Computed values

Task: estimate the GGA-PBEsol result for Al5As2Sb3 (space group I-4m2) (+1% biaxial strain in the (001) plane).
Answer: lattice parameter along the a axis 4.271 angstrom, c 29.50 angstrom, density 4.012 g cm⁻³, average nearest-neighbour interatomic distance 2.571 angstrom, shortest Sb–neighbor distance in the first coordination shell 2.647 angstrom and longest Sb bond length in the first coordination shell 2.650 angstrom

Q: What does r²SCAN give for trigonal MoHfN<sub>2</sub> (space group #164) (-0.8% isotropic strain within the (11-20) plane)?
A: The lattice parameter along the a axis is 2.946 angstrom, the c is 5.706 angstrom, the density is 11.63 g cm⁻³, the average nearest-neighbour interatomic distance is 2.219 angstrom, the shortest Hf–neighbor distance in the first coordination shell is 2.229 angstrom and the longest Hf bond length in the first coordination shell is 2.232 angstrom.

Task: estimate the r²SCAN result for monoclinic NiPtGeSi (space group #11).
Answer: lattice parameter along the a axis 5.328 angstrom, unit-cell edge length b 3.545 angstrom, c 6.038 angstrom, density 10.32 g cm⁻³, average nearest-neighbour interatomic distance 2.365 angstrom and conventional unit cell angle β 90.07 deg

Q: What does GGA-PBEsol give for tetragonal AlGa<sub>2</sub>ScN<sub>4</sub> (space group #111) (+1% isotropic strain within the (001) plane)?
A: The lattice parameter along the a axis is 4.625 angstrom, the c is 4.457 angstrom, the density is 4.657 g cm⁻³, the average nearest-neighbour interatomic distance is 1.946 angstrom, the shortest N–neighbor distance in the first coordination shell is 1.912 angstrom and the longest N bond length in the first coordination shell is 2.059 angstrom.

Task: estimate the GGA-PBE result for tetragonal NiCoSi<sub>4</sub> (space group #123).
Answer: lattice parameter along the a axis 3.821 angstrom, c 5.374 angstrom, density 4.867 g cm⁻³, average nearest-neighbour interatomic distance 2.328 angstrom, shortest Co–neighbor distance in the first coordination shell 2.323 angstrom and longest Co bond length in the first coordination shell 2.323 angstrom

Task: estimate the GGA-PBEsol result for tetragonal ZnPbO<sub>2</sub> (space group #129) (+1% isotropic strain within the (001) plane).
Answer: lattice parameter along the a axis 4.020 angstrom, c 8.828 angstrom, density 7.090 g cm⁻³, average nearest-neighbour interatomic distance 2.176 angstrom, shortest Pb–neighbor distance in the first coordination shell 2.327 angstrom and longest Pb bond length in the first coordination shell 2.327 angstrom

Q: What does GGA-PBE give for orthorhombic GaIn<sub>2</sub>S<sub>3</sub> (space group #71) (+0.75% isotropic strain within the (001) plane)?
A: The lattice parameter along the a axis is 3.922 angstrom, the unit-cell edge length b is 5.763 angstrom, the c is 11.73 angstrom, the density is 4.956 g cm⁻³, the average nearest-neighbour interatomic distance is 2.740 angstrom and the shortest S–neighbor distance in the first coordination shell is 2.711 angstrom.

Task: estimate the PBE+D3(BJ) result for hexagonal VMo<sub>3</sub>S<sub>8</sub> (space group #187).
Answer: lattice parameter along the a axis 3.146 angstrom, c 23.88 angstrom, density 4.828 g cm⁻³, average nearest-neighbour interatomic distance 2.384 angstrom, shortest V–neighbor distance in the first coordination shell 2.343 angstrom and longest V bond length in the first coordination shell 2.343 angstrom

Task: estimate the GGA-PBE result for tetragonal In<sub>3</sub>FeLu (space group #123).
Answer: lattice parameter along the a axis 6.851 angstrom and c 6.778 angstrom

Q: What does GGA-PBEsol give for tetragonal NiCoIr<sub>10</sub>Mg<sub>4</sub>B<sub>4</sub> (space group #83)?
A: The lattice parameter along the a axis is 9.314 angstrom, the c is 2.887 angstrom, the density is 14.46 g cm⁻³, the average nearest-neighbour interatomic distance is 2.276 angstrom, the shortest Co–neighbor distance in the first coordination shell is 2.544 angstrom and the longest Co bond length in the first coordination shell is 2.544 angstrom.

Task: estimate the PBE+D3(BJ) result for trigonal SnVSe<sub>4</sub> (space group #164).
Answer: lattice parameter along the a axis 3.650 angstrom, c 11.64 angstrom, density 6.004 g cm⁻³, average nearest-neighbour interatomic distance 2.613 angstrom, shortest Se–neighbor distance in the first coordination shell 2.544 angstrom and longest Se bond length in the first coordination shell 2.683 angstrom

Q: What does rev-vdW-DF2 give for ScGe2SbTe5 (space group P3m1)?
A: The lattice parameter along the a axis is 4.214 angstrom, the c is 17.07 angstrom, the density is 6.012 g cm⁻³ and the average nearest-neighbour interatomic distance is 2.931 angstrom.

Task: estimate the GGA-PBEsol result for tetragonal ZrTiSr<sub>2</sub>O<sub>6</sub> (space group #123).
Answer: lattice parameter along the a axis 5.653 angstrom, c 4.034 angstrom, density 5.285 g cm⁻³, average nearest-neighbour interatomic distance 2.138 angstrom, shortest Sr–neighbor distance in the first coordination shell 2.827 angstrom and longest Sr bond length in the first coordination shell 2.840 angstrom

Task: estimate the LDA result for tetragonal ordered Hf<sub>0.5</sub>Ti<sub>0.5</sub>O<sub>2</sub> (space group #119) (+1.5% isotropic strain within the (110) plane).
Answer: lattice parameter along the a axis 3.849 angstrom, c 10.11 angstrom, density 6.441 g cm⁻³, average nearest-neighbour interatomic distance 1.971 angstrom, shortest Ti–neighbor distance in the first coordination shell 1.963 angstrom and longest Ti bond length in the first coordination shell 1.965 angstrom
In experiments on unstrained Hf0.5Ti0.5O2 (Pbcn), the density is 7.21 g/cm³.

Q: What does GGA-PBE give for hexagonal hafnium mononitride (space group #194) (-0.8% [0001] uniaxial strain)?
A: The lattice parameter along the a axis is 3.154 angstrom, the c is 5.396 angstrom, the density is 13.75 g cm⁻³, the average nearest-neighbour interatomic distance is 2.266 angstrom, the shortest Hf–neighbor distance in the first coordination shell is 2.266 angstrom and the longest Hf bond length in the first coordination shell is 2.266 angstrom.
Experimentally, unstrained HfN (NaCl type, Fm-3m) has a density of 13.6 g/cm³.

Q: What does GGA-PBEsol give for trigonal Cu<sub>3</sub>WTi<sub>2</sub> (space group #156) (at 15 gigapascals)?
A: The lattice parameter along the a axis is 2.610 angstrom, the c is 13.09 angstrom, the density is 10.11 g cm⁻³, the average nearest-neighbour interatomic distance is 2.567 angstrom and the mean distance between the tungsten site and the 12 closest atoms is 2.680 angstrom.

Q: What does r²SCAN give for rhombohedral Re<sub>3</sub>MoS<sub>4</sub>Te<sub>4</sub> (space group #160)?
A: The lattice parameter along the a axis is 7.141 angstrom, the c is 17.84 angstrom, the density is 8.176 g cm⁻³ and the average nearest-neighbour interatomic distance is 2.495 angstrom.

Q: What does GGA-PBE give for monoclinic AlGa<sub>3</sub>PAs<sub>3</sub> (space group #8)?
A: The lattice parameter along the a axis is 13.33 angstrom, the unit-cell edge length b is 4.021 angstrom, the c is 6.963 angstrom, the density is 4.445 g cm⁻³, the average nearest-neighbour interatomic distance is 2.437 angstrom and the conventional unit cell angle β is 100.0 deg.

Task: estimate the GGA-PBEsol result for tetragonal SnTiPb<sub>2</sub>O<sub>6</sub> (space group #99) (+0.5% [001] uniaxial strain).
Answer: lattice parameter along the a axis 3.986 angstrom, c 8.215 angstrom, density 8.610 g cm⁻³, average nearest-neighbour interatomic distance 2.078 angstrom, shortest O–neighbor distance in the first coordination shell 1.813 angstrom and longest O bond length in the first coordination shell 2.126 angstrom

Q: What does GGA-PBEsol give for tetragonal HfSnPb<sub>2</sub>O<sub>6</sub> (space group #123)?
A: The lattice parameter along the a axis is 4.105 angstrom, the c is 8.138 angstrom, the density is 9.777 g cm⁻³, the average nearest-neighbour interatomic distance is 2.208 angstrom and the shortest Pb nearest-neighbor distance is 2.878 angstrom.

Task: estimate the GGA-PBEsol result for rhombohedral ZrHfCN (space group #160) (+3% isotropic strain within the (0001) plane).
Answer: lattice parameter along the a axis 3.338 angstrom, c 15.59 angstrom, density 9.790 g cm⁻³, average nearest-neighbour interatomic distance 2.315 angstrom, shortest Hf–neighbor distance in the first coordination shell 2.307 angstrom and longest Hf bond length in the first coordination shell 2.313 angstrom

Q: What does GGA-PBE give for hexagonal Co<sub>6</sub>B<sub>2</sub>Pb<sub>5</sub> (space group #189)?
A: The lattice parameter along the a axis is 6.639 angstrom and the c is 5.370 angstrom.

Task: estimate the LDA result for rhombohedral AlTa<sub>3</sub>ZrC<sub>5</sub> (space group #160) (-0.75% [0001] uniaxial strain).
Answer: lattice parameter along the a axis 3.142 angstrom, c 38.04 angstrom, density 11.04 g cm⁻³, average nearest-neighbour interatomic distance 2.201 angstrom, shortest Ta–neighbor distance in the first coordination shell 2.192 angstrom and longest Ta bond length in the first coordination shell 2.214 angstrom

Task: estimate the PBE+D3(BJ) result for trigonal Ti<sub>3</sub>Se<sub>2</sub>Te<sub>4</sub> (space group #156) (+3% [11-20] uniaxial strain).
Answer: lattice parameter along the a axis 3.631 angstrom, c 18.61 angstrom, density 6.233 g cm⁻³, average nearest-neighbour interatomic distance 2.649 angstrom, shortest Te–neighbor distance in the first coordination shell 2.729 angstrom and longest Te bond length in the first coordination shell 2.789 angstrom